DFT results

Crystal	Space group	System	Functional	Remark	Result
BaPd4BiP2	P4/mmm	neutral Pd vacancy, 32-atom cell	HSE06	-	density of states within about 0.4 eV of the Fermi energy 0.420 states/eV per atom
VNiP	P-62m	Ag substituting for Ni, 1 in 9	rev-vdW-DF2	doubtful: the average over energy may be far from the value at the Fermi level itself, and can even change the other way	density of states within about 0.4 eV of the Fermi energy 0.938 states/eV per atom
V15Co	Cmmm	Mn substituting for V (site 2 of 7), 6.67% Mn	PBEsol	-	density of states within about 0.4 eV of the Fermi energy 1.303 states/eV per atom
Mo3 S4 Se4 Ta1	-	N_S (site 2 of 4) in a sheet, 1-in-12 replacement	GFN1-xTB (tight binding)	-	density of states within about 0.4 eV of the Fermi energy 0.479 states/eV per atom
Ir4 Ni1	R-3m	Cu_Ni, 1-in-7 replacement	r2SCAN	-	density of states within about 0.4 eV of the Fermi energy 1.036 states/eV per atom
Al1 Nb5	C2/m	Sn_Al, 1-in-4 replacement	r2SCAN	-	density of states within about 0.4 eV of the Fermi energy 0.861 states/eV per atom
Ag1 Cu6	I4/mmm	Pt_Ag, 1-in-5 replacement	r2SCAN+SOC	-	density of states within about 0.4 eV of the Fermi energy 0.279 states/eV per atom
Al1 C3 Y3	Pmma	B_C (next to 1 Al), 1-in-12 replacement	PBEsol	-	density of states within about 0.4 eV of the Fermi energy 0.337 states/eV per atom
Sr2ScTiO6	Fm-3m	-	vdW-DF-cx	-	density of states within about 0.4 eV of the Fermi energy 0.533 states/eV per atom
C2 Ga1 Nb3	P6₃/mmc	Hf_Nb (3-fold site), 1-in-24 replacement	LDA	-	density of states within about 0.4 eV of the Fermi energy 0.330 states/eV per atom
S3 Se1 W6	Amm2	-	r2SCAN+rVV10	-	density of states within about 0.4 eV of the Fermi energy 0.690 states/eV per atom; W₃S₂–W₃Se₂ mixing energy (I4/mmm endmembers as reference) 8.462 meV per atom
Ba3 K1 Nb4 O12	P4/mmm	neutral V_Ba (site 3 of 3), 40-atom supercell	HSEsol	-	density of states within about 0.4 eV of the Fermi energy 0.166 states/eV per atom
Ag1 Pd3 Zn1	C2/m	neutral Cᵢ, 30-atom supercell	OFR2	-	density of states within about 0.4 eV of the Fermi energy 0.406 states/eV per atom
U2 W1	I4/mmm	neutral U_W, 27-atom supercell	PBEsol	-	density of states within about 0.4 eV of the Fermi energy 2.091 states/eV per atom
Fe2RhNi9	P4/mmm	neutral Rh vacancy, 48-atom cell	r2SCAN	-	density of states within about 0.4 eV of the Fermi energy 0.783 states/eV per atom; spin polarization near the Fermi level -63.09 %; net μ_spin per cell 53.86 μ_B; largest single-site spin moment (m_max) 3.156 μ_B
NiSn6Bi	C2/m	-	r2SCAN+rVV10	-	density of states within about 0.4 eV of the Fermi energy 0.430 states/eV per atom